Computed values

DFT-r2SCAN gives Zr12In3Al (P4/mmm) an ε″ (interband, 0.5 eV) of 68, an ε″ (interband, 0.75 eV) of 66, an ε″ (interband, 1 eV) of 50, an ε″ (interband, 1.25 eV) of 39, an ε″ (interband, 1.5 eV) of 29 and an ε″ (interband, 2 eV) of 22. r2SCAN+rVV10 gives FrRb₃I₄ (Cmmm, no. 65) a convex hull distance ΔE_hull of 21 meV atom⁻¹, a theoretical density of 3.98 g cm⁻³ and a formation enthalpy with spin-orbit coupling of -1.685 eV atom⁻¹. r2SCAN + spin-orbit coupling predicts that strontium metavanadate (C2/m, no. 12) has a spin-orbit-induced spin splitting in the valence band of 0.00 meV, an α (VB spin splitting) of 0.00 eV Å, a spin splitting ΔCB of 0.00 meV and a k-linear conduction-band spin-splitting coefficient of 0.00 eV Å. DFT-r2SCAN predicts that AgAu₂Al₂ (P4/mbm, no. 127) has a volume-normalized absorption cross section of a small nanosphere in water (400–700 nm) of 11 μm²/μm³ and a volume-normalized absorption cross section of a small nanosphere in water (700–1350 nm) of 2.4 μm²/μm³.